crystal, symmetry, case, theory, remark, surface energy [J/m²]
Nb2AsP, Pc, "(010) surface, 4.8 Å film", r2SCAN, doubtful: it includes the strain energy of another functional's geometry, 1.74
(100)-oriented monoclinic CoGe surface, -, d_slab = 5.7 Å, PBEsol, -, 2.04
(100)-oriented tetragonal SrPd₂Ge₂ surface, I4/mmm, d_slab = 6.5 Å, PBEsol, -, 1.03
(100)-oriented monoclinic MgHg₂Zn₃O₆ surface, C2, d_slab = 10.1 Å, PET-MAD-S 1.6+D3(BJ) (machine-learned potential), -, 0.86
(110)-oriented cubic MoCoSi surface, F4̄3m, d_slab = 5.9 Å, SevenNet-0 (machine-learned potential), -, 1.58
(110)-oriented tetragonal PtAl₄ surface, I4/m, d_slab = 13.1 Å, PBEsol, -, 0.84
(100)-oriented orthorhombic Cr₃B₄ surface, Immm, d_slab = 4.4 Å, LDA, doubtful: it includes the strain energy of another functional's geometry, 4.39
(101)-oriented tetragonal TiH₂ surface, -, d_slab = 5.1 Å, LDA, doubtful: it includes the strain energy of another functional's geometry, 1.76
rock-salt PbTe, Fm-3m, "(001) surface, 16.1 Å film", PBE, doubtful: it includes the strain energy of another functional's geometry, 0.16
orthorhombic CsPbBr3, Pnma, "(010) surface, 4.5 Å film", PET-OMat-S (machine-learned potential), -, 0.09
(010)-oriented orthorhombic In₂AlP₃ surface, Imm2, d_slab = 12.2 Å, RPBE, doubtful: it includes the strain energy of another functional's geometry, 0.51
(100)-oriented monoclinic ordered W₀.₆Mo₀.₄ surface, C2/m, d_slab = 19.2 Å, LDA, -, 3.82
(010)-oriented orthorhombic TaWO₄ surface, Cmmm, d_slab = 14.2 Å, LDA, doubtful: it includes the strain energy of another functional's geometry, 1.61
NaBiF6, Fm-3m, "(001) surface, 13.0 Å film", PBEsol, -, 0.08
(112̄0)-oriented rhombohedral ordered Mg₀.₅Zn₀.₅Se surface, R3m, d_slab = 6.1 Å, PET-OMAD-S (machine-learned potential), -, 0.45
AlTaO4, C2/m, "(001) surface, 6.2 Å film", PBEsol, -, 0.88